{"formula": "orthorhombic Ge₄Si₃Sn", "sg": "Fmm2, #42", "case": "Bi incorporated on the Sn sublattice (Bi_Sn), 1 out of 4", "xc": "DFT-HSE06", "energy of substitution [eV]": 1.2}
{"formula": "orthorhombic AuIn₃Ni₆Sn₂", "sg": "Pmm2, #25", "case": "Ga incorporated on the Sn sublattice (Ga_Sn) (site 1 of 2), 1 out of 4", "xc": "DFT-PBEsol", "energy of substitution [eV]": 0.0}
{"formula": "orthorhombic AgBi₃Br₂O₄", "sg": "Amm2, #38", "case": "Ge incorporated on the Bi sublattice (Ge_Bi) (site 2 of 3), 1 out of 9", "xc": "r²SCAN+rVV10", "energy of substitution [eV]": 0.8}
{"formula": "hexagonal AlHPRb", "sg": "P6₃mc, #186", "case": "Si incorporated on the P sublattice (Si_P), 1 out of 18", "xc": "MACE-MPA-0 (machine-learned potential)", "energy of substitution [eV]": 1.9}
{"formula": "cubic BC₄CuN₄", "sg": "P-43m, #215", "case": "Ag incorporated on the Cu sublattice (Ag_Cu), 1 out of 4", "xc": "PET-OMat-S (machine-learned potential)", "energy of substitution [eV]": 0.8}
{"formula": "Sc4Ru3Pd", "sg": "P4/mmm", "case": "Cu substituting for Pd, 1 in 4", "xc": "DFT-HSE06", "energy of substitution [eV]": 1.5}
{"formula": "triclinic CaGe₂O₅", "case": "Hf incorporated on the Ca sublattice (Hf_Ca), 1 out of 4", "xc": "DFT-PBEsol", "remark": "doubtful: two programs disagree under PBEsol", "energy of substitution [eV]": 1.5}
{"formula": "Y3ScO6", "sg": "R-3", "case": "As substituting for Sc (site 1 of 2), 1 in 4", "xc": "r²SCAN+rVV10", "energy of substitution [eV]": 8.1}
{"formula": "cubic LaMg₄Y", "sg": "F-43m, #216", "case": "Li incorporated on the Mg sublattice (Li_Mg), 1 out of 32", "xc": "PET-MAD-S 1.6 (machine-learned potential)", "energy of substitution [eV]": 0.3}
{"formula": "ScAs3S6", "sg": "P21/m", "case": "P substituting for S (site 2 of 6), 1 in 24", "xc": "BEEF-vdW", "remark": "doubtful: it includes the strain energy of another functional's geometry", "energy of substitution [eV]": 1.2}
{"formula": "monoclinic SeSn₄Te₃", "sg": "P2/c, #13", "case": "Sb incorporated on the Se sublattice (Sb_Se), 1 out of 4", "xc": "DFT (LDA)", "remark": "doubtful", "energy of substitution [eV]": 0.9}
{"formula": "tetragonal AlMoN₂Ta₂", "sg": "P4/nmm, #129", "case": "Zn incorporated on the Al sublattice (Zn_Al), 1 out of 8", "xc": "DFT-PBEsol", "remark": "doubtful", "energy of substitution [eV]": 0.2}
{"formula": "tetragonal Ge₂Hf₃", "sg": "P4/mbm, #127", "case": "Mn incorporated on the Ge sublattice (Mn_Ge), 1 out of 12", "xc": "DFT-PBEsol", "energy of substitution [eV]": 2.2}
{"formula": "hexagonal BNi₄Yb", "sg": "P6/mmm, #191", "case": "Pd incorporated on the Ni sublattice (Pd_Ni) (6-fold site), 1 out of 24", "xc": "DFT-r2SCAN", "remark": "doubtful: it includes the strain energy of another functional's geometry", "energy of substitution [eV]": -0.5}
{"formula": "InTe", "sg": "Fm-3m", "case": "Sc substituting for In, 1 in 16", "xc": "DFT-PBEsol", "energy of substitution [eV]": -1.8}
{"formula": "tetragonal Ba₃O₅Si", "sg": "I4/mcm, #140", "case": "Lu incorporated on the Ba sublattice (Lu_Ba) (8-fold site), 1 out of 12", "xc": "DFT (LDA)", "remark": "doubtful: it includes the strain energy of another functional's geometry", "energy of substitution [eV]": 1.5}